Computed values

## orthorhombic caesium selenide (Cs2Se) (space group Pnma)
a photodiode's simulation (drift-diffusion, with HSE06's gap and AMSET on r²SCAN's bands) results
remark: for evenly absorbed light, since the calculation absorbs none
photodiode 3 dB bandwidth: 0.08 GHz
saturation current density J_sat: 11.5 A/cm²